DFT results

t-ZrO₂ (110) slab in vacuum (P42/nmc, 6 cation layers), ε∥ = +3% (biaxial), both faces clean, symmetry constraints on, (hkl) in the 3.6 × 3.6 × 5.2 Å setting; HSE06 on r2SCAN+rVV10 geometries (remark: not checked against measurements; keeps its phase only while its symmetry is held); γ_surf (mean of both faces, relative to the equally strained crystal) 2.0 J m⁻²; total energy referenced to the zero-strain bulk monoclinic phase (space group P21/c) 752.1 meV per cation; magnitude of the vacuum potential step across the slab 0.00 eV
2H-MoS₂, manganese interstitial defect, under the most favourable growth conditions for the dopant, Δμ_Mn = -0.84 eV relative to the elemental phase; r2SCAN+rVV10 with HSE06 band edges (remark: a lower state may be missing; not checked against measurements); defect formation energy at the valence band maximum (q = +2) -0.14 eV; defect formation energy at the valence band maximum (q = +1) 1.05 eV; defect formation energy at the valence band maximum (q = 0) 2.38 eV; defect formation energy at the valence band maximum (q = -1) 3.91 eV; defect formation energy E^f for a mid-gap Fermi level 1.33 eV
Mg/Zr co-substituted wurtzite Al₀.₇₅Sc₀.₂₅N with cation-site fractions of 2.08% Mg and 2.08% Zr, zero external stress, random alloy modelled by one Al₃₄Sc₁₂ZrMgN₄₈ SQS, no domain walls; r²SCAN (remark: not checked against measurements); piezoelectric stress coefficient e33 2.19 C m⁻²; piezoelectric stress coefficient e31 -0.68 C m⁻²; piezoelectric stress coefficient e15 -0.27 C m⁻²; effective thin-film piezoelectric coefficient e31,f -1.82 C m⁻²
thermal ALD of RuAl on Al-terminated RuAl(100) from RuCp2, then Al(CH3CH(CH2)CH3)3, doses: 10 Pa for 2 s then 100 Pa for 10 s, with 5 s purges; a mean-field microkinetic model on rev-vdW-DF2 (worse than guessing on published processes) (remark: this model missed its lab check; the model has no sink for the precursor's carbon, so any that stays limits growth; the cycles deposit an excess of the co-reactant's metal; the co-reactant alone keeps depositing its own metal); net growth per cycle of aluminum at a deposition temperature of 100 °C 26 atoms/nm²; net growth per cycle of ruthenium at a deposition temperature of 100 °C 0.00 atoms/nm²; net growth per cycle of aluminum at a deposition temperature of 200 °C 12000 atoms/nm²; net growth per cycle of ruthenium at a deposition temperature of 200 °C 0.00 atoms/nm²; net growth per cycle of aluminum at a deposition temperature of 300 °C 710000 atoms/nm²; net growth per cycle of ruthenium at a deposition temperature of 300 °C 0.045 atoms/nm²
exchange reaction NbCl₅(g) + AlH(CH₃)₂(g) → NbHCl₄(g) + Al(CH₃)₂Cl(g); ωB97X-D3(BJ); Nb-H distance (new bond, first product) 1.70 angstrom; Mayer bond order (MBO) of the newly formed Nb–H bond in the first product 0.95; q_Nb (Hirshfeld, product 1) 0.70 e; new Al–Cl bond length in the second product 2.11 angstrom; Mayer bond order of the new Al-Cl bond in the second product 1.14; Hirshfeld partial charge q(Al) in the second product 0.58 e
amorphous SiO2 with 4.1 OH per nm², O atom (in C3H6O; bonded to C, and to Si of the surface; accepting an H bond from O) of reacted acetone (inserted into a surface Si-O bond), coverage 0.69 per nm²; r2SCAN ΔSCF on r2SCAN+rVV10 geometries (remark: its lab check passed, but had no case like this; one small patch, and a learned potential made the glass; the surface is metastable, as it has a lower form; other products may be lower); O 1s binding energy (referenced to the vacuum level of the adsorbate-free surface, calibrated to one measured line) 538.41 eV; O 1s CLS relative to the substrate component 0.21 eV; initial-state part of BE(O 1s) − BE(substrate O 1s) 0.40 eV; ΔBE_final(O 1s) vs. substrate peak -0.19 eV
reaction cyclo[C(CH2CH3)CH2CH2CHCH]* → EtCpH* + H* on Si-terminated CoSi2(111), EtCpH: 1-ethylcyclopentadiene; harmonic transition-state theory on RPBE//rev-vdW-DF2; log10 of the rate constant of the forward reaction in s⁻¹ at 200 °C 3.0; log10 of the rate constant of the forward reaction in s⁻¹ at 300 °C 4.8; log10 of the rate constant of the forward reaction in s⁻¹ at 400 °C 6.0; log10 of the backward rate constant in site⁻¹ s⁻¹ at 300 °C and unit coverages 10.4
Li adatom on free-standing 1L 1H-MoTe₂ with one V_Mo point defect, adsorption site, 62-atom periodic sheet; HSE06+rVV10 on r2SCAN+rVV10 geometries; highest occupied level relative to vacuum on the atom side -4.77 eV; ε_LUMO relative to E_vac on the atom's side -3.88 eV
Ta(111)/wz-AlN(0001)/Ta(111) heterostructure under short-circuit conditions, thickness 8 cation planes, bcc-Ta strained in plane to the ferroelectric, atomically sharp interfaces, monodomain; LDA on r2SCAN+rVV10 geometries (remark: not checked against measurements; an electrode reconstructed); out-of-plane internal field E_int in the film (positive if parallel to the polarization) 0.2 MV/cm
bare α-Al2O3(0001), ordered monolayer of the sulfonic acid C4H10O3S (R-SO3H → RSO3* + H*, R = butyl, H* on a surface anion), 5.11 molecules per nm², 1 per cell; r2SCAN+rVV10 on rev-vdW-DF2 geometries (remark: not checked against measurements); ΔE_rxn per molecule (vs uncoated surface + gas, negative if favourable) -2.88 eV
MoH₂ adsorbed on the Mo(321) surface; rev-vdW-DF2; net Bader charge of the adsorbate -0.74 e; Δφ on adsorption at 1.11 nm² per adsorbate -0.02 eV; highest harmonic vibrational frequency of the adsorbate 1106 cm⁻¹
amorphous Ga-Zn oxide (Ga:Zn = 1:1), Ga atom (bonded to 4 O at 1.79 to 1.89 Å), defect-free, quenched sample 1; HSE06 on r2SCAN geometries (remark: such values missed their lab check; a learned potential made the glass; the sign means little, as η is near 1); NQCC C_Q for Ga-71 -20.2 MHz
Zr₂Al₃ (#43), relaxed using the r2SCAN functional, c the shortest axis and b the longest; LAK; a-axis ρ₀λ figure of merit in the constant-mean-free-path approximation 22.1 ×10⁻¹⁶ Ω m²; ρλ along the b axis at constant λ 27.7 ×10⁻¹⁶ Ω m²; product of bulk resistivity and electron mean free path for current along c, with constant mean free path 14.0 ×10⁻¹⁶ Ω m²; ratio λ/⟨σ⟩ of mean free path to direction-averaged conductivity (constant λ) 19.7 ×10⁻¹⁶ Ω m²
Rh(111) with one top-layer Rh atom replaced by B, structural relaxation displaces boron from the site; r2SCAN+rVV10 on rescaled rev-vdW-DF2 geometries (remark: the same calculation in rev-vdW-DF2 missed its lab check on pure metals; the slab may have a lower magnetic state); substitutional impurity formation energy (μ_B set by gaseous BH₃ minus 3/2 H₂, μ_Rh by bulk solid Rh) -0.60 eV; segregation energy relative to the equivalent site 4.3 Å below the surface (negative if this site is favored) -0.86 eV
aqueous equilibrium [NbO(OH)4(H2O)]⁻ + H3PO4 ⇌ [NbO(HPO4)(OH)2(H2O)]⁻ + 2 H2O, ligand, in any protonation state: phosphate; PBE0-D3(BJ)/SMD//B3LYP-D4 with 12 explicit outer waters (remark: not checked against measurements, and ωB97M-V/SMD's mean absolute error on binding constants is 1.8 log units); logarithm of the equilibrium constant (log_10 K) at 25 °C 5.0
gas-phase reaction WCl5 + H2O → WCl4(OH) + HCl; ωB97M-V//PBE0-D3(BJ) (remark: not checked against measurements; spin-orbit coupling is treated only roughly; the barrier from the reactants' complex may be much higher); single-step enthalpy of the transition state relative to separated reactants at 298 K 9.9 kJ mol⁻¹; one-step Gibbs free energy barrier at 298 K and 1 bar relative to the separated reactants 53 kJ mol⁻¹; one-step Gibbs free energy barrier at 500 K and 1 bar relative to the separated reactants 82 kJ mol⁻¹; one-step Gibbs free energy barrier at 700 K and 1 bar relative to the separated reactants 111 kJ mol⁻¹